First-principles data

Iron hopping between interstitial positions in CTi [Fm$\bar{3}$m, no. 225] was studied in r2SCAN, where its Bader charge on Fe at the saddle point equals 0.37 e, its m_Fe at the TS equals 0 Bohr magnetons, its defect relaxation volume in the saddle-point configuration equals 16.6 Å³, its nearest iron-carbon distance at the transition state equals 1.79 Å and its nearest iron-titanium distance at the transition state equals 1.86 Å. Within r2SCAN, (100) cleavage through a layer of substitutional Fe on Ti sites in NTi [Fm$\bar{3}$m, no. 225] (Fe sheet, 2.79 per nm² or 1 per 4 primitive cells of the plane, charge-balanced cell, cut between atomic planes 2.12 Å apart, Ti and N outermost on either side, Fe still inside the crystal prior to cleavage) is found to have a net Bader charge of iron of 1.25 e, a nearest Fe–N separation of 2.147 Å, a Fe site moment, m(Fe) of 3.37 Bohr magnetons and an expansion perpendicular to the sheet of 0.03 Å. interstitially incorporated Fe in amorphous Al$_{2}$O$_{3}$ (defect charge +2, ensemble average over cells) was studied in r2SCAN (remark: a learned potential made the glass), where its Bader charge on the iron (Fe) atom at the migration transition state equals 1.32 e, its total magnetic moment at the transition state of migration equals 4 Bohr magnetons, its distance from Fe to its nearest atom at the transition state of migration equals 1.94 Å and its elastic strain energy of the glass network at the migration transition state equals 3.72 eV. Within r2SCAN, an iron-for-tantalum substitution in NTa$_{2}$ [P$\bar{3}$1m, no. 162] is found to have a net Bader charge of iron of 0.47 e, a Fe site moment, m(Fe) of 3.04 Bohr magnetons, a relaxation volume ΔV$_{rel}$ of -2.7 Å³ and a nearest Fe–N separation of 2.18 Å. Within r2SCAN, an iron interstitial in Mo$_{2}$N [I4$_{1}$/amd, no. 141] is found to have a net Bader charge of iron of -0.62 e, a Fe site moment, m(Fe) of 0 Bohr magnetons, a relaxation volume ΔV$_{rel}$ of 12.5 Å³ and a nearest Fe–Mo separation of 2.10 Å. Within r2SCAN, Fe on Zr's site in ZrN [Fm-3m] is found to have a net Bader charge of iron of 1.07 e, a Fe site moment, m(Fe) of 3.22 Bohr magnetons, a relaxation volume ΔV$_{rel}$ of -3.3 Å³ and a nearest Fe–N separation of 2.31 Å. Within r2SCAN, an interstitial metal atom, Fe, in a-SiN:H with hydrogen concentration of 20 at.% (charge state +3, ground-state site in each structural model, averaged over models) (remark: the glass is a bond-switching model; the guest binds to a flaw of the glass in some cells) is found to have a Q$_{B}$(Fe) of 1.54 e and a total spin moment M$_{tot}$ of 5 Bohr magnetons. Iron hopping between interstitial positions in NW [Pm$\bar{3}$m, no. 221] was studied in r2SCAN, where its Bader charge of Fe in the lowest-energy configuration equals 1.10 e, its local magnetic moment on Fe in the most stable configuration equals 0 Bohr magnetons, its defect-induced volume change upon relaxation, lowest-energy state equals 5.7 Å³ and its d$_{min}$(Fe-N) in the lowest-energy configuration equals 2.02 Å. iron interstitial in hydrogenated SiCN glass, 39 at.% hydrogen (defect charge 0, ensemble average over cells) was studied in r2SCAN (remark: the glass is a bond-switching model; charge or spin leaves the guest in some cells; an electronic state is unsure), where its Bader charge on the iron (Fe) atom at the migration transition state equals 0.68 e, its total magnetic moment at the transition state of migration equals 3.5 Bohr magnetons, its distance from Fe to its nearest atom at the transition state of migration equals 1.79 Å and its elastic strain energy of the glass network at the migration transition state equals 2.59 eV.